Computed values

| formula | symmetry | system | functional | remark | result |
|---|---|---|---|---|---|
| SrFeCoP<sub>2</sub> | I-4m2 | - | HSE06 hybrid DFT | - | electronic DOS in a window of about ±0.2 eV centered on the Fermi energy 0.254 states/eV per atom; Hill-averaged shear modulus G<sub>H</sub> 70.91 GPa; aggregate Young's modulus Y (VRH) 173.3 GPa; elastic constant C<sub>11</sub> 265.4 GPa; elastic constant C<sub>12</sub> 54.75 GPa; elastic constant C<sub>13</sub> 58.30 GPa |
| Pd4AgGaP | P4/mmm | - | r2SCAN meta-GGA | - | electronic DOS in a window of about ±0.2 eV centered on the Fermi energy 0.403 states/eV per atom |
| VMo | Cmmm | - | r2SCAN-L | - | electronic DOS in a window of about ±0.2 eV centered on the Fermi energy 0.935 states/eV per atom; average v<sub>F</sub> 4.885 10⁵ m/s |
| tungsten diphosphide | Cmc2<sub>1</sub> | - | HSEsol+SOC | - | electronic DOS in a window of about ±0.2 eV centered on the Fermi energy 0.137 states/eV per atom |
| CaPt<sub>6</sub>B<sub>2</sub> | P6/mmm | - | optB86b-vdW | - | electronic DOS in a window of about ±0.2 eV centered on the Fermi energy 0.292 states/eV per atom |
| Ta5Fe | P4/mmm | -2.4% biaxial strain in the (100) plane | DFT (PBEsol) | - | electronic DOS in a window of about ±0.2 eV centered on the Fermi energy 0.849 states/eV per atom; spin polarisation in the vicinity of the Fermi level 3.99 %; largest single-site spin moment (m<sub>max</sub>) 0.757 Bohr magnetons; energy difference ΔE with respect to the unstrained lattice 15.14 meV/atom; mean in-plane stress σ<sub>∥</sub> (positive = tensile) -6.208 GPa |
| CuInAu2Sn2 | R3m | - | HSEsol | - | electronic DOS in a window of about ±0.2 eV centered on the Fermi energy 0.275 states/eV per atom |
| Co<sub>2</sub>TiSi<sub>2</sub> | I4/mmm | - | AM05 | - | electronic DOS in a window of about ±0.2 eV centered on the Fermi energy 0.544 states/eV per atom |
| Zr<sub>4</sub>AsO<sub>2</sub>S | P-6m2 | - | AM05 | - | electronic DOS in a window of about ±0.2 eV centered on the Fermi energy 0.651 states/eV per atom |
| TiZn<sub>2</sub> | P-62m | same cell size and shape as ScZn<sub>2</sub> | r2SCAN+SOC | doubtful: the average over energy may be far from the value at the Fermi level itself, and can even change the other way | electronic DOS in a window of about ±0.2 eV centered on the Fermi energy 0.635 states/eV per atom |
| PdAl<sub>2</sub> | Fm-3m | - | optPBE-vdW | - | electronic DOS in a window of about ±0.2 eV centered on the Fermi energy 0.397 states/eV per atom; average v<sub>F</sub> 10.40 10⁵ m/s |
| Co2C | Pnnm | -1.2% uniaxial strain along [100] | OFR2 | - | electronic DOS in a window of about ±0.2 eV centered on the Fermi energy 0.907 states/eV per atom; energy difference ΔE with respect to the unstrained lattice 0.897 meV/atom; uniaxial stress (+ tensile, − compressive) -2.493 GPa |